Simulation summary

We ran DFT-PBEsol on tetragonal PbGe4 (I-4m2, No. 119) ((001)-plane biaxial strain: +2.4%) and found that its energy relative to the unstrained cell is 7.822 meV/atom and its mean in-plane stress, positive in tension is 1.913 GPa. When tetragonal TlAlF4 (thallium tetrafluoroaluminate) (P4/mmm, No. 123) (ε = +3% along [001], all other strain components zero) is calculated with RPBE, the energy relative to the unstrained cell is 2.848 meV/atom and the uniaxial stress, positive in tension is 1.906 GPa. When NaLiS2 (P3m1) is calculated with SevenNet-l3i5 (machine-learned potential), the formation energy is -0.85 eV per atom. When orthorhombic SnSiO4 (Cmmm, No. 65) ((010)-plane biaxial strain: +1.5%, cell clamped out of plane) is calculated with rigid-ion Morse (force field), the energy relative to the unstrained cell is 9.786 meV/atom and the mean in-plane stress, positive in tension is 9.987 GPa. We ran MS2 on orthorhombic IrNiGeSi (Pmc2_1, No. 26) (ε_[001] = +1.2%, uniaxial) and found that its density of states within about 0.2 eV of the Fermi level is 0.340 states/eV per atom. When Hf2ZrSiO8 (R3m) is calculated with DFT-r2SCAN, the volume is 10.1 Å³ per atom. We ran GLLB-SC on trigonal HgZnS2 (P3m1, No. 156) and found that its hole mass (harmonic mean over directions) is 0.443 m_e. We ran MACE-MPA-0 (machine-learned potential) on orthorhombic B3N2P (Imm2, No. 44) (sheared by +4.5% between the [001] and [100] axes) and found that its lowest optical phonon at the zone centre (negative if imaginary) is 284.1 cm⁻¹.